Computed values

YMoN3 (C2/c) / DSH / calculated widest gap near the Fermi level: 3.344 eV / calculated gap between filled and empty levels: 3.344 eV
Y3Ru2Ni (P4/mmm), neutral Ru vacancy, 24-atom cell / rev-vdW-DF2 / density of states within about 0.4 eV of the Fermi level: 0.526 states/eV per atom
NbO (Pm-3m), Pb substituting for Nb, 1 in 12 / PBEsol+DMFT / largest lasting moment of a d shell in the paramagnet: 0.122 μB / largest instantaneous moment of a d shell: 1.594 μB
Zn3S2Te (Imm2), neutral Zn vacancy (next to 2 S and 2 Te), 30-atom cell / HSE06 / mean outward shift of the defect site's first shell of neighbours: -0.257 Å / largest shift of a host atom: 0.596 Å
SrZnC$_{2}$N$_{4}$ (P2$_{1}$/m), C$_{\mathrm{Zn}}^{0}$, 32-atom cell / r2SCAN / mean outward shift of the defect site's first shell of neighbours: -0.233 Å / largest shift of a host atom: 0.814 Å
KIrS2 (P-3m1), (11-20) surface, 3.7 Å film / PBEsol / surface energy: 0.74 J/m²
Au$_{3}$Ag (P6$_{3}$/mmc), V$_{\mathrm{Ag}}^{0}$, 24-atom cell / r2SCAN / mean outward shift of the defect site's first shell of neighbours: -0.044 Å / largest shift of a host atom: 0.052 Å
Hf$_{4}$NbC$_{2}$N$_{3}$(010) surface (Cm), 4.5 Å film / PBEsol / work function: 2.63 eV
Ta$_{5}$NbMo$_{6}$ (Immm), Nb$_{\mathrm{Ta}}^{0}$ (site 2 of 3), 24-atom cell, from the pure elements / PBEsol / formation energy: 0.12 eV
HfZrMoIr (F$\bar{4}$3m), V$_{\mathrm{Ir}}^{0}$, 32-atom cell / HSE06 / density of states within about 0.4 eV of the Fermi level: 0.651 states/eV per atom
BaCa2Zn2Ga2 (R-3m), (11-20) surface, 11.4 Å film / BEEF-vdW / density of states within about 0.2 eV of the Fermi level: 0.595 states/eV per atom
Sc$_{5}$HfZn$_{6}$, (010) film, about 14 Å thick ({110} on the underlying cubic axes), with Lu for the outermost Sc / SOGGA / work function: 3.61 eV
Be$_{6}$Hg$_{2}$MgZn$_{3}$Te$_{12}$ (Cm) / r2SCAN+SOC (remark: doubtful: it includes the strain energy of another functional's geometry) / formation energy: -0.42 eV per atom
Li7AuN2 (Cmmm), neutral Li vacancy (12-fold site), 40-atom cell / r2SCAN+rVV10 / net spin moment of the cell: 1 μB / largest spin moment on one atom: 0.426 μB
NbWMo (C2/m) / PBEsol / density of states within about 0.2 eV of the Fermi level: 0.486 states/eV per atom
TiZn$_{6}$ (R$\bar{3}$m) / SevenNet-0 (machine-learned potential) / formation energy: -0.14 eV per atom